HSE06 (partly with r2SCAN force constants) + T-matrix and Boltzmann transport gives Ir on Al's site in α-Al2O3 (R-3c) (neutral, 1e20 defects/cm³, averaged over directions) (remark: the same calculation in r2SCAN missed its lab check) a lattice thermal conductivity at 300 K (free paths limited by boundaries to 20 nm) of 10.4 W/(m K), a lattice thermal conductivity at 300 K (free paths limited by boundaries to 100 nm) of 15.1 W/(m K) and a lattice thermal conductivity at 300 K (free paths limited by boundaries to 1000 nm) of 20.6 W/(m K).